Relaxed structures from a DFT study of P substituting for Ru at the coincidence interface of RuAl(110) with O-terminated α-quartz SiO2(0001)

They can include metastable forms and reference structures, such as a clean host or a free molecule. Learned potentials proposed many of the starting structures, and made any amorphous part.

A periodic cell (Al66O72PRu65Si30), relaxed in r2SCAN with the first 38 atoms held:
234
Lattice="0 8.4365 0 -14.9137 0 0 -0.4803 -0.4658 24.4985" pbc="T T T"
Si -7.204 1.386 21.048
Si -12.244 1.448 21.085
Si -4.684 5.603 21.059
Si -9.737 5.685 21.062
Si -2.287 1.564 21.209
Si -14.626 5.866 21.15
O -5.94 1.934 21.897
O -3.353 5.96 21.913
O -13.342 0.714 22.037
O -10.944 1.733 22.004
O -10.786 4.905 22.041
O -5.75 5.009 22.131
O -13.321 6.007 22.081
O -8.534 6.11 22.073
O -8.107 0.61 22.187
O -1.005 1.626 22.215
O -3.445 1.168 22.319
O -0.766 5.387 22.341
Al -2.356 5.418 23.339
Al -5.171 1.172 23.378
Al -14.395 1.254 23.397
Ru -10.044 3.383 23.498
Ru -6.549 3.363 23.513
Al -11.093 0.989 23.643
Al -8.234 5.227 23.639
Al -11.251 5.661 23.627
Ru -9.485 7.542 23.556
Ru -12.856 7.611 23.581
Ru -3.693 7.573 23.608
Al -8.305 1.555 23.715
Ru -0.801 3.388 23.709
Al -14.129 5.356 23.68
Ru -6.838 7.683 23.672
Al -2.236 1.227 23.808
Ru -3.743 3.349 23.796
Al -5.337 5.646 23.759
Ru -0.823 7.485 23.801
Ru -12.723 3.238 23.884
Ru -6.244 1.723 1.104
Ru -12.248 1.82 1.052
Ru -3.244 5.915 1.113
Ru -9.245 5.966 1.138
Ru -0.348 6.015 1.143
Ru -9.264 1.732 1.18
Ru -0.249 1.706 1.195
Ru -3.343 1.766 1.184
Al -7.771 3.847 1.163
Al -4.848 3.874 1.246
Ru -12.22 5.932 1.176
Ru -6.303 5.971 1.179
Al -10.744 8.054 1.157
Al -4.762 8.059 1.201
Al -1.743 3.825 1.289
Al -13.819 3.9 1.323
Al -10.638 3.882 1.311
Al -13.652 8.066 1.257
Al -7.778 8.074 1.257
Al -1.869 8.11 1.277
Al -13.694 1.739 3.307
Al -7.733 1.73 3.288
Al -1.8 1.735 3.291
Al -10.763 1.753 3.3
Al -4.827 1.755 3.311
Ru -9.226 3.839 3.343
Ru -3.293 3.846 3.304
Ru -12.232 3.857 3.339
Ru -6.3 3.868 3.291
Al -13.735 5.964 3.31
Al -10.727 5.952 3.313
Al -7.785 5.979 3.304
Al -4.762 5.955 3.279
Al -1.805 5.966 3.314
Ru -12.21 8.061 3.305
Ru -9.269 8.081 3.302
Ru -6.264 8.064 3.324
Ru -3.314 8.076 3.316
Ru -0.297 8.069 3.3
Ru -0.312 3.849 3.37
Ru -12.247 1.709 5.433
Ru -3.304 1.746 5.388
Ru -0.3 1.746 5.405
Ru -9.245 1.762 5.434
Al -10.769 3.85 5.432
Al -7.733 3.864 5.428
Al -4.783 3.866 5.367
Al -1.833 3.857 5.433
Ru -9.247 5.958 5.44
Ru -6.27 5.97 5.418
Ru -3.285 5.978 5.41
Ru -0.313 5.959 5.434
Al -13.76 8.061 5.403
Al -10.712 8.073 5.419
Al -7.787 8.083 5.418
Al -4.785 8.083 5.439
Al -1.778 8.079 5.391
Ru -6.281 1.763 5.452
Al -13.693 3.851 5.451
Ru -12.241 5.977 5.454
Al -1.816 1.771 7.434
Al -10.779 1.711 7.469
Al -4.738 1.743 7.538
Al -13.762 1.765 7.529
Ru -3.37 3.877 7.511
Ru -0.317 3.856 7.511
Al -13.764 5.92 7.54
Al -10.724 5.997 7.479
Al -7.767 6.009 7.504
Al -4.759 6.016 7.479
Ru -6.301 8.114 7.533
Ru -3.211 8.084 7.499
Al -7.802 1.74 7.576
Ru -6.273 3.849 7.577
Ru -9.23 3.853 7.58
Al -1.799 5.97 7.566
Ru -12.292 8.06 7.561
Ru -9.323 8.109 7.639
Ru -0.267 8.063 7.6
Ru -12.181 3.815 7.663
P -10.525 3.991 9.44
Al -1.863 3.976 9.447
Al -4.695 8.194 9.432
Ru -0.434 1.716 9.642
Al -13.949 3.807 9.645
Ru -12.213 5.801 9.636
Ru -9.223 5.913 9.635
Ru -6.219 6.008 9.607
Al -7.69 8.122 9.637
Ru -12.324 1.714 9.723
Ru -6.22 1.765 9.737
Ru -9.49 1.894 9.697
Al -4.752 3.849 9.707
Ru -7.619 3.902 9.674
Ru -13.588 7.965 9.726
Al -1.78 7.992 9.691
Ru -10.99 8.057 9.748
Ru -3.132 1.793 9.758
Ru -0.289 5.925 9.831
Ru -3.387 6.027 9.779
Ru -11.843 3.51 11.234
Al -7.835 1.829 11.507
Ru -9.296 7.917 11.497
Al -4.866 6.737 11.619
Al -14.149 1.055 11.729
Al -4.634 1.563 11.723
Al -1.454 2.65 11.726
Al -10.776 6.009 11.651
Al -1.95 5.694 11.768
Al -13.499 5.956 11.791
Al -7.615 5.951 11.764
Al -10.442 1.778 12.189
O -4.645 -0.037 12.661
O -2.262 4.009 12.674
O -13.199 4.37 12.703
O -7.67 4.596 12.847
O -14.544 -0.24 12.877
O -14.899 2.413 12.891
O -12.008 6.593 12.944
O -6.292 6.704 12.876
O -8.83 2.341 12.973
O -4.507 2.646 13.086
O -10.455 0.315 13.187
O -1.826 6.699 13.168
Si -13.944 3.426 13.785
Si -3.468 3.629 13.769
Si -5.716 7.908 13.816
Si -8.362 3.632 13.872
Si -0.845 7.747 13.857
Si -11.294 7.629 13.994
O -6.792 0.562 14.309
O -4.208 4.965 14.303
O -1.748 0.572 14.38
O -9.634 4.307 14.623
O -12.919 2.561 14.702
O -14.824 4.423 14.702
O -12.376 -0.018 14.888
O -2.724 2.94 15.03
O -7.359 3.042 15.003
O -10.258 6.843 14.958
O -4.981 7.311 15.118
O -15.069 7.053 15.16
Si -7.052 1.571 15.581
Si -2.113 1.564 15.598
Si -4.486 5.854 15.63
Si -12.346 1.391 15.675
Si -9.681 5.53 15.69
Si -14.631 5.636 15.764
O -10.834 1.713 16.157
O -13.081 5.699 16.214
O -8.185 5.806 16.242
O -0.763 1.927 16.399
O -3.105 6.03 16.434
O -8.298 1.039 16.465
O -5.707 1.663 16.451
O -3.171 0.913 16.635
O -5.628 5.217 16.589
O -10.635 5.12 16.924
O -13.249 1.209 16.994
O -0.615 5.32 17.063
Si -9.697 1.304 17.247
Si -7.057 5.4 17.338
Si -4.548 1.141 17.44
Si -12.119 5.418 17.48
Si -14.732 1.393 17.583
Si -2.121 5.505 17.594
O -10.102 -0.06 18.029
O -4.967 -0.261 18.102
O -7.454 4.032 18.109
O -2.605 4.062 18.11
O -0.384 0.001 18.167
O -9.557 2.509 18.314
O -12.649 4.116 18.27
O -6.985 6.579 18.443
O -12.097 6.699 18.465
O -4.369 2.219 18.635
O -14.688 2.478 18.775
O -2.129 6.57 18.813
Si -8.57 3.476 19.156
Si -6.024 7.629 19.195
Si -11.092 7.763 19.162
Si -3.539 3.441 19.258
Si -13.657 3.553 19.394
Si -1.224 7.778 19.373
O -6.889 0.402 19.807
O -11.956 0.532 19.79
O -4.521 4.57 19.83
O -9.35 4.718 19.821
O -14.537 4.757 20.003
O -2.179 0.433 20.075
O -7.928 2.656 20.376
O -10.296 7.036 20.361
O -5.225 6.975 20.418
O -2.607 2.961 20.499
O -15.113 7.247 20.5
O -12.824 2.87 20.583

A periodic cell (Al66O72PRu65Si30), relaxed in r2SCAN with the first 38 atoms held:
234
Lattice="0 8.4365 0 -14.9137 0 0 -0.4803 -0.4658 24.4985" pbc="T T T"
Si -7.204 1.386 21.048
Si -12.244 1.448 21.085
Si -4.684 5.603 21.059
Si -9.737 5.685 21.062
Si -2.287 1.564 21.209
Si -14.626 5.866 21.15
O -5.94 1.934 21.897
O -3.353 5.96 21.913
O -13.342 0.714 22.037
O -10.944 1.733 22.004
O -10.786 4.905 22.041
O -5.75 5.009 22.131
O -13.321 6.007 22.081
O -8.534 6.11 22.073
O -8.107 0.61 22.187
O -1.005 1.626 22.215
O -3.445 1.168 22.319
O -0.766 5.387 22.341
Al -2.356 5.418 23.339
Al -5.171 1.172 23.378
Al -14.395 1.254 23.397
Ru -10.044 3.383 23.498
Ru -6.549 3.363 23.513
Al -11.093 0.989 23.643
Al -8.234 5.227 23.639
Al -11.251 5.661 23.627
Ru -9.485 7.542 23.556
Ru -12.856 7.611 23.581
Ru -3.693 7.573 23.608
Al -8.305 1.555 23.715
Ru -0.801 3.388 23.709
Al -14.129 5.356 23.68
Ru -6.838 7.683 23.672
Al -2.236 1.227 23.808
Ru -3.743 3.349 23.796
Al -5.337 5.646 23.759
Ru -0.823 7.485 23.801
Ru -12.723 3.238 23.884
Ru -6.241 1.718 1.104
Ru -12.248 1.818 1.051
Ru -3.239 5.911 1.113
Ru -9.244 5.958 1.138
Ru -0.346 6.012 1.147
Ru -9.262 1.728 1.18
Ru -0.246 1.704 1.198
Ru -3.337 1.762 1.187
Al -7.767 3.843 1.161
Al -4.842 3.869 1.248
Ru -12.22 5.929 1.178
Ru -6.301 5.966 1.179
Al -10.739 8.051 1.154
Al -4.76 8.056 1.196
Al -1.743 3.82 1.296
Al -13.821 3.898 1.323
Al -10.636 3.876 1.31
Al -13.651 8.063 1.26
Al -7.78 8.068 1.258
Al -1.86 8.108 1.278
Al -13.699 1.731 3.32
Al -10.756 1.743 3.302
Al -7.734 1.717 3.282
Al -4.812 1.744 3.309
Al -1.787 1.728 3.308
Ru -12.233 3.845 3.33
Ru -9.215 3.826 3.336
Ru -3.289 3.836 3.321
Ru -6.293 3.855 3.294
Al -10.722 5.941 3.309
Al -4.753 5.944 3.272
Al -13.734 5.957 3.319
Al -7.786 5.967 3.302
Al -1.796 5.958 3.322
Ru -12.202 8.056 3.308
Ru -9.27 8.067 3.309
Ru -6.259 8.052 3.319
Ru -3.312 8.066 3.305
Ru -0.288 8.062 3.308
Ru -0.307 3.842 3.377
Ru -12.239 1.709 5.44
Ru -9.236 1.742 5.439
Ru -6.271 1.73 5.428
Ru -3.296 1.746 5.404
Ru -0.284 1.726 5.448
Al -10.76 3.832 5.407
Al -7.716 3.842 5.432
Al -4.8 3.848 5.399
Ru -9.243 5.926 5.44
Ru -12.227 5.957 5.443
Ru -6.261 5.96 5.398
Ru -3.283 5.954 5.41
Al -13.721 8.05 5.409
Al -10.715 8.054 5.434
Al -7.784 8.057 5.415
Al -4.763 8.067 5.431
Al -1.807 8.074 5.36
Al -13.688 3.847 5.454
Al -1.806 3.845 5.451
Ru -0.307 5.97 5.461
Al -10.775 1.744 7.476
Al -7.738 1.706 7.541
Al -4.754 1.739 7.545
Al -1.815 1.779 7.483
Ru -0.277 3.85 7.537
Ru -3.357 3.861 7.516
Al -13.708 5.925 7.547
Al -10.732 5.908 7.489
Al -7.735 5.972 7.49
Al -4.766 5.981 7.48
Ru -6.276 8.076 7.51
Ru -3.204 8.073 7.501
Ru -0.307 8.074 7.54
Al -13.675 1.752 7.582
Ru -12.135 3.835 7.637
Ru -9.205 3.82 7.57
Ru -6.3 3.833 7.606
Al -1.808 5.939 7.57
Ru -12.239 8.045 7.604
Ru -9.306 8.048 7.644
Al -4.715 8.183 9.434
Al -1.864 3.937 9.453
P -10.912 8.04 9.48
Ru -9.341 1.609 9.586
Al -13.744 3.813 9.568
Ru -6.238 5.93 9.608
Ru -9.229 5.996 9.607
Ru -6.238 1.783 9.735
Ru -0.369 1.769 9.673
Al -4.749 3.831 9.705
Ru -7.899 3.855 9.714
Ru -12.196 6.008 9.675
Ru -13.888 8.017 9.658
Al -1.778 8.02 9.683
Al -7.517 8.06 9.706
Ru -3.153 1.772 9.776
Ru -10.453 3.813 9.816
Ru -0.274 5.901 9.822
Ru -3.377 6.019 9.772
Ru -12.203 1.538 9.857
Ru -9.482 7.893 11.293
Al -7.86 1.67 11.534
Ru -12.228 3.596 11.482
Al -4.905 6.702 11.607
Al -4.678 1.556 11.725
Al -1.514 2.571 11.729
Al -1.985 5.643 11.75
Al -10.83 5.742 11.726
Al -14.038 1.116 11.782
Al -7.642 6.017 11.75
Al -13.567 6.247 11.925
Al -10.549 1.849 12.005
O -4.663 -0.054 12.657
O -2.282 3.979 12.665
O -7.745 4.615 12.772
O -14.444 8.03 12.807
O -8.932 2.358 12.884
O -13.56 4.619 12.865
O -6.305 6.678 12.898
O -10.5 0.357 13.034
O -14.954 2.363 12.959
O -11.971 6.602 12.973
O -4.559 2.65 13.083
O -1.774 6.644 13.142
Si -8.427 3.633 13.789
Si -3.488 3.601 13.762
Si -0.791 7.675 13.837
Si -5.725 7.892 13.817
Si -14.095 3.464 13.868
Si -11.25 7.7 13.948
O -6.811 0.545 14.297
O -4.188 4.946 14.325
O -1.664 0.517 14.355
O -9.662 4.361 14.565
O -12.95 2.637 14.7
O -12.341 0.058 14.832
O -7.415 3.027 14.91
O -14.991 4.294 14.927
O -10.196 6.928 14.916
O -2.733 2.86 14.982
O -15.017 6.99 15.133
O -4.982 7.3 15.117
Si -7.077 1.585 15.543
Si -12.353 1.452 15.648
Si -2.113 1.499 15.566
Si -9.667 5.582 15.642
Si -4.478 5.849 15.638
Si -14.655 5.596 15.834
O -10.847 1.77 16.154
O -13.087 5.642 16.212
O -8.165 5.809 16.203
O -5.727 1.695 16.411
O -0.804 1.883 16.416
O -3.094 6.039 16.439
O -8.315 1.069 16.45
O -3.208 0.85 16.564
O -5.618 5.212 16.599
O -10.619 5.176 16.881
O -13.265 1.209 16.952
Si -9.713 1.329 17.236
O -0.601 5.44 17.182
Si -7.06 5.402 17.324
Si -4.567 1.142 17.39
Si -12.1 5.42 17.47
Si -14.733 1.386 17.579
Si -2.138 5.544 17.635
O -10.116 -0.041 18.011
O -5.007 -0.246 18.071
O -7.467 4.034 18.089
O -2.598 4.086 18.123
O -0.367 -0.004 18.188
O -9.569 2.519 18.319
O -12.596 4.12 18.29
O -7 6.577 18.436
O -12.098 6.712 18.441
O -4.342 2.22 18.578
O -14.665 2.498 18.745
O -2.192 6.608 18.851
Si -11.093 7.769 19.149
Si -3.542 3.439 19.25
Si -8.569 3.479 19.151
Si -6.034 7.628 19.183
Si -13.637 3.561 19.389
Si -1.23 7.784 19.384
O -6.895 0.393 19.814
O -11.957 0.533 19.788
O -4.532 4.553 19.837
O -9.344 4.719 19.823
O -14.522 4.762 19.998
O -2.178 0.448 20.07
O -10.297 7.032 20.345
O -7.917 2.657 20.365
O -5.216 6.968 20.392
O -2.616 2.957 20.494
O -15.125 7.245 20.509
O -12.828 2.869 20.587

A periodic cell (Al66O72PRu65Si30), relaxed in r2SCAN with the first 38 atoms held:
234
Lattice="0 8.4365 0 -14.9137 0 0 -0.4803 -0.4658 24.4985" pbc="T T T"
Si -7.204 1.386 21.048
Si -12.244 1.448 21.085
Si -4.684 5.603 21.059
Si -9.737 5.685 21.062
Si -2.287 1.564 21.209
Si -14.626 5.866 21.15
O -5.94 1.934 21.897
O -3.353 5.96 21.913
O -13.342 0.714 22.037
O -10.944 1.733 22.004
O -10.786 4.905 22.041
O -5.75 5.009 22.131
O -13.321 6.007 22.081
O -8.534 6.11 22.073
O -8.107 0.61 22.187
O -1.005 1.626 22.215
O -3.445 1.168 22.319
O -0.766 5.387 22.341
Al -2.356 5.418 23.339
Al -5.171 1.172 23.378
Al -14.395 1.254 23.397
Ru -10.044 3.383 23.498
Ru -6.549 3.363 23.513
Al -11.093 0.989 23.643
Al -8.234 5.227 23.639
Al -11.251 5.661 23.627
Ru -9.485 7.542 23.556
Ru -12.856 7.611 23.581
Ru -3.693 7.573 23.608
Al -8.305 1.555 23.715
Ru -0.801 3.388 23.709
Al -14.129 5.356 23.68
Ru -6.838 7.683 23.672
Al -2.236 1.227 23.808
Ru -3.743 3.349 23.796
Al -5.337 5.646 23.759
Ru -0.823 7.485 23.801
Ru -12.723 3.238 23.884
Ru -6.242 1.718 1.101
Ru -12.247 1.818 1.056
Ru -3.24 5.912 1.112
Ru -9.247 5.961 1.14
Ru -0.343 6.013 1.146
Ru -9.266 1.728 1.183
Ru -0.244 1.703 1.198
Ru -3.337 1.765 1.184
Al -7.771 3.844 1.16
Al -4.847 3.871 1.243
Ru -12.22 5.93 1.181
Ru -6.303 5.969 1.178
Al -10.745 8.051 1.157
Al -4.756 8.056 1.197
Al -1.736 3.822 1.291
Al -13.815 3.897 1.324
Al -10.64 3.878 1.313
Al -13.65 8.063 1.262
Al -7.78 8.069 1.255
Al -1.864 8.108 1.277
Al -13.69 1.729 3.326
Al -10.763 1.745 3.308
Al -7.738 1.721 3.284
Al -4.813 1.745 3.297
Al -1.79 1.73 3.3
Ru -12.231 3.845 3.349
Ru -9.224 3.829 3.343
Ru -3.289 3.838 3.301
Ru -6.297 3.857 3.289
Al -10.728 5.941 3.317
Al -4.754 5.946 3.269
Al -13.725 5.958 3.323
Al -7.789 5.967 3.303
Al -1.801 5.957 3.315
Ru -12.206 8.055 3.315
Ru -9.269 8.069 3.3
Ru -6.259 8.053 3.312
Ru -3.307 8.068 3.313
Ru -0.296 8.061 3.306
Ru -0.299 3.841 3.373
Ru -9.256 1.749 5.437
Ru -6.261 1.73 5.41
Ru -3.3 1.74 5.395
Ru -0.287 1.735 5.426
Al -10.769 3.838 5.447
Al -7.725 3.846 5.417
Al -1.819 3.843 5.418
Al -4.784 3.857 5.365
Ru -9.254 5.935 5.444
Ru -6.259 5.969 5.392
Ru -3.284 5.964 5.412
Ru -0.313 5.951 5.435
Al -13.756 8.049 5.402
Al -10.699 8.059 5.42
Al -7.788 8.067 5.407
Al -4.771 8.069 5.432
Al -1.786 8.073 5.398
Ru -12.235 1.698 5.476
Al -13.677 3.845 5.468
Ru -12.222 5.966 5.477
Al -7.744 1.695 7.469
Al -1.813 1.748 7.463
Ru -6.263 3.836 7.536
Ru -0.312 3.846 7.505
Ru -3.332 3.867 7.485
Al -13.764 5.916 7.524
Al -7.747 6.006 7.455
Al -4.776 5.981 7.493
Ru -12.263 8.049 7.548
Ru -6.291 8.086 7.518
Ru -3.237 8.08 7.509
Al -10.764 1.736 7.558
Al -13.74 1.762 7.572
Al -4.759 1.753 7.551
Ru -9.199 3.827 7.556
Al -10.72 5.924 7.566
Al -1.803 5.975 7.566
Ru -9.321 8.07 7.646
Ru -0.265 8.064 7.592
Ru -12.167 3.821 7.728
P -7.685 3.908 9.353
Al -1.859 3.962 9.448
Al -4.768 8.213 9.441
Ru -9.237 1.779 9.624
Al -13.956 3.824 9.616
Ru -9.173 5.847 9.643
Ru -6.28 5.849 9.633
Ru -0.421 1.719 9.677
Al -4.64 3.843 9.666
Ru -12.327 5.849 9.678
Ru -13.593 8.012 9.684
Al -7.601 8.04 9.653
Al -1.785 8.012 9.677
Ru -10.977 8.055 9.706
Ru -3.179 1.772 9.757
Ru -6.339 1.929 9.763
Ru -3.405 6.049 9.763
Ru -0.309 5.953 9.797
Ru -12.337 1.751 9.867
Ru -10.436 3.791 9.918
Ru -12.246 3.649 11.452
Ru -9.317 7.91 11.476
Al -10.831 5.948 11.633
Al -4.904 6.701 11.605
Al -7.817 1.573 11.658
Al -4.718 1.61 11.713
Al -1.492 2.592 11.73
Al -1.977 5.665 11.729
Al -14.122 1.072 11.77
Al -7.627 6.035 11.81
Al -13.635 6.253 11.936
Al -10.529 1.827 11.975
O -4.673 -0.015 12.631
O -2.269 3.987 12.659
O -7.696 4.62 12.799
O -14.499 8.003 12.808
O -8.932 2.392 12.884
O -13.548 4.62 12.89
O -12.001 6.64 12.939
O -6.275 6.691 12.924
O -14.932 2.362 12.968
O -10.494 0.388 13.079
O -4.547 2.672 13.087
O -1.84 6.645 13.153
Si -3.475 3.623 13.762
Si -8.422 3.657 13.798
Si -0.845 7.665 13.847
Si -5.699 7.924 13.817
Si -14.088 3.465 13.889
Si -11.276 7.708 13.947
O -6.803 0.567 14.292
O -4.178 4.967 14.323
O -1.691 0.526 14.357
O -9.668 4.382 14.555
O -12.941 2.65 14.723
O -12.379 0.067 14.817
O -7.435 3.034 14.934
O -14.997 4.291 14.939
O -10.244 6.934 14.933
O -2.726 2.882 14.988
O -15.062 6.983 15.138
O -4.947 7.338 15.114
Si -2.119 1.515 15.571
Si -7.082 1.592 15.554
Si -9.689 5.59 15.642
Si -4.477 5.872 15.633
Si -12.358 1.449 15.656
Si -14.672 5.598 15.843
O -10.846 1.747 16.154
O -13.103 5.665 16.214
O -8.189 5.83 16.206
O -5.731 1.7 16.418
O -0.798 1.88 16.411
O -8.312 1.052 16.455
O -3.1 6.044 16.451
O -3.21 0.871 16.575
O -5.637 5.243 16.575
O -10.637 5.165 16.879
O -13.264 1.203 16.965
Si -9.711 1.318 17.239
O -0.609 5.435 17.195
Si -7.074 5.416 17.315
Si -4.572 1.146 17.398
Si -12.115 5.42 17.469
Si -14.737 1.38 17.582
Si -2.147 5.541 17.645
O -10.116 -0.05 18.015
O -5.009 -0.247 18.07
O -7.474 4.043 18.077
O -2.608 4.08 18.123
O -0.378 -0.011 18.182
O -9.565 2.513 18.316
O -12.619 4.116 18.275
O -7.006 6.581 18.435
O -12.102 6.704 18.451
O -4.355 2.218 18.593
O -14.676 2.488 18.753
O -2.2 6.602 18.863
Si -8.568 3.481 19.146
Si -6.036 7.628 19.184
Si -11.096 7.764 19.154
Si -3.547 3.436 19.255
Si -13.646 3.556 19.388
Si -1.234 7.78 19.386
O -6.896 0.392 19.814
O -11.959 0.531 19.789
O -4.535 4.554 19.837
O -9.346 4.717 19.822
O -14.527 4.758 20.001
O -2.18 0.448 20.07
O -10.297 7.032 20.348
O -7.909 2.659 20.358
O -5.218 6.967 20.392
O -2.617 2.958 20.497
O -15.124 7.245 20.507
O -12.826 2.868 20.581

A periodic cell (Al66O72PRu65Si30), relaxed in r2SCAN with the first 38 atoms held:
234
Lattice="0 8.4365 0 -14.9137 0 0 -0.4803 -0.4658 24.4985" pbc="T T T"
Si -7.204 1.386 21.048
Si -12.244 1.448 21.085
Si -4.684 5.603 21.059
Si -9.737 5.685 21.062
Si -2.287 1.564 21.209
Si -14.626 5.866 21.15
O -5.94 1.934 21.897
O -3.353 5.96 21.913
O -13.342 0.714 22.037
O -10.944 1.733 22.004
O -10.786 4.905 22.041
O -5.75 5.009 22.131
O -13.321 6.007 22.081
O -8.534 6.11 22.073
O -8.107 0.61 22.187
O -1.005 1.626 22.215
O -3.445 1.168 22.319
O -0.766 5.387 22.341
Al -2.356 5.418 23.339
Al -5.171 1.172 23.378
Al -14.395 1.254 23.397
Ru -10.044 3.383 23.498
Ru -6.549 3.363 23.513
Al -11.093 0.989 23.643
Al -8.234 5.227 23.639
Al -11.251 5.661 23.627
Ru -9.485 7.542 23.556
Ru -12.856 7.611 23.581
Ru -3.693 7.573 23.608
Al -8.305 1.555 23.715
Ru -0.801 3.388 23.709
Al -14.129 5.356 23.68
Ru -6.838 7.683 23.672
Al -2.236 1.227 23.808
Ru -3.743 3.349 23.796
Al -5.337 5.646 23.759
Ru -0.823 7.485 23.801
Ru -12.723 3.238 23.884
Ru -6.242 1.717 1.099
Ru -12.248 1.816 1.058
Ru -3.236 5.912 1.108
Ru -9.247 5.958 1.139
Ru -0.342 6.01 1.145
Ru -9.265 1.726 1.183
Ru -0.239 1.701 1.199
Ru -3.333 1.761 1.184
Al -7.773 3.842 1.161
Al -4.837 3.868 1.236
Ru -12.218 5.925 1.182
Ru -6.302 5.966 1.176
Al -10.744 8.05 1.16
Al -4.755 8.056 1.195
Al -1.733 3.819 1.29
Al -13.817 3.896 1.323
Al -10.64 3.874 1.313
Al -13.646 8.06 1.262
Al -7.781 8.067 1.254
Al -1.858 8.107 1.274
Al -13.682 1.721 3.338
Al -10.764 1.736 3.324
Al -7.738 1.72 3.289
Al -4.807 1.74 3.298
Al -1.778 1.725 3.302
Ru -12.236 3.837 3.345
Ru -9.228 3.82 3.339
Ru -3.277 3.834 3.299
Ru -6.282 3.854 3.267
Al -10.728 5.937 3.32
Al -4.743 5.946 3.26
Al -13.723 5.953 3.323
Al -7.792 5.962 3.303
Al -1.789 5.955 3.311
Ru -12.205 8.05 3.317
Ru -9.264 8.068 3.305
Ru -6.259 8.051 3.309
Ru -3.299 8.067 3.305
Ru -0.287 8.057 3.303
Ru -0.297 3.835 3.377
Al -4.764 3.852 5.346
Ru -6.259 1.736 5.415
Ru -3.283 1.738 5.391
Ru -0.276 1.731 5.441
Al -10.805 3.822 5.412
Al -7.691 3.846 5.365
Al -1.805 3.842 5.438
Ru -0.306 5.947 5.442
Ru -6.246 5.964 5.377
Ru -3.268 5.964 5.397
Al -13.753 8.04 5.402
Al -10.698 8.046 5.415
Al -7.78 8.064 5.403
Al -4.756 8.073 5.413
Al -1.772 8.07 5.382
Ru -12.234 1.677 5.516
Ru -9.255 1.743 5.471
Al -13.683 3.831 5.471
Ru -9.255 5.922 5.455
Ru -12.226 5.951 5.478
Ru -9.193 3.801 7.432
Al -7.712 6.002 7.445
Al -7.718 1.692 7.527
Al -4.731 1.746 7.535
Al -1.806 1.762 7.463
Ru -6.24 3.841 7.504
Ru -0.296 3.833 7.54
Ru -3.342 3.869 7.495
Al -13.77 5.899 7.533
Al -4.742 5.997 7.452
Ru -6.257 8.092 7.489
Ru -3.204 8.08 7.491
Al -10.779 1.707 7.635
Al -13.724 1.754 7.628
Al -10.744 5.902 7.576
Al -1.795 5.96 7.562
Ru -12.255 7.994 7.557
Ru -9.311 8.044 7.649
Ru -0.261 8.065 7.597
Ru -12.183 3.806 7.73
Al -4.703 8.226 9.428
Ru -7.809 3.988 9.478
Al -1.864 3.992 9.46
Ru -6.213 5.991 9.573
Ru -9.14 6.093 9.616
Ru -9.203 1.675 9.664
Ru -0.443 1.734 9.715
Ru -6.235 1.825 9.717
Al -13.961 3.824 9.699
Al -4.753 3.846 9.663
Ru -10.356 3.894 9.677
Ru -12.368 5.835 9.732
Al -1.805 8.014 9.687
Ru -13.593 8.104 9.653
Ru -10.985 8.118 9.726
Al -7.524 8.143 9.667
Ru -3.14 1.799 9.756
Ru -3.407 6.036 9.755
Ru -0.304 5.992 9.778
Ru -12.306 1.87 10.164
P -11.969 3.921 11.26
Al -7.74 2.576 11.527
Ru -9.195 7.774 11.495
Al -4.924 6.708 11.593
Al -4.736 1.565 11.697
Al -2 5.689 11.72
Al -7.554 5.799 11.728
Al -10.821 6.009 11.65
Al -14.117 1.12 11.815
Al -1.453 2.656 11.757
Al -10.431 1.635 11.861
Al -13.676 6.371 11.995
O -4.791 -0.07 12.625
O -2.287 4.01 12.674
O -7.516 4.217 12.658
O -14.52 8.008 12.802
O -9.121 2.471 12.87
O -6.349 6.569 12.939
O -14.893 2.443 12.966
O -13.931 4.936 13.015
O -11.981 6.674 12.953
O -10.374 0.329 13.087
O -4.55 2.639 13.065
O -1.889 6.687 13.132
Si -8.483 3.613 13.833
Si -3.501 3.609 13.754
Si -0.867 7.659 13.85
Si -5.807 7.844 13.813
Si -14.125 3.614 13.886
Si -11.275 7.755 13.958
O -6.891 0.494 14.314
O -4.226 4.936 14.326
O -1.664 0.548 14.359
O -9.571 4.613 14.453
O -12.858 2.804 14.588
O -12.399 0.208 14.7
O -2.76 2.874 14.982
O -7.573 2.963 14.99
O -15.005 4.187 15.127
O -15.1 6.944 15.125
O -10.319 7.032 15.054
O -5.017 7.292 15.104
Si -7.153 1.513 15.575
Si -2.162 1.507 15.571
Si -12.371 1.581 15.562
Si -4.508 5.846 15.637
Si -9.687 5.689 15.676
Si -14.69 5.588 15.881
O -10.863 1.805 16.13
O -13.114 5.706 16.227
O -8.196 5.899 16.262
O -5.797 1.676 16.42
O -3.128 6.034 16.445
O -3.287 0.831 16.511
O -8.368 0.983 16.49
O -0.91 1.883 16.489
O -5.661 5.214 16.589
O -13.321 1.321 16.838
O -10.646 5.128 16.847
Si -9.769 1.317 17.24
O -0.618 5.506 17.246
Si -7.084 5.413 17.349
Si -4.611 1.138 17.38
Si -12.119 5.405 17.461
Si -14.752 1.401 17.569
Si -2.168 5.572 17.655
O -10.191 -0.052 17.996
O -5.031 -0.25 18.071
O -7.513 4.027 18.064
O -2.607 4.108 18.143
O -15.231 -0.017 18.181
O -9.6 2.499 18.328
O -12.625 4.093 18.252
O -4.354 2.23 18.549
O -6.995 6.548 18.492
O -12.098 6.66 18.477
O -14.668 2.478 18.766
O -2.234 6.656 18.852
Si -8.594 3.467 19.148
Si -3.559 3.44 19.249
Si -6.033 7.625 19.204
Si -11.119 7.75 19.165
Si -13.64 3.553 19.387
Si -1.216 7.795 19.369
O -6.899 0.391 19.817
O -11.985 0.515 19.794
O -4.554 4.555 19.831
O -9.361 4.713 19.82
O -2.149 0.478 20.048
O -14.515 4.757 20.002
O -10.287 7.039 20.349
O -7.919 2.653 20.354
O -5.199 6.983 20.409
O -2.646 2.955 20.501
O -15.13 7.238 20.501
O -12.808 2.872 20.576
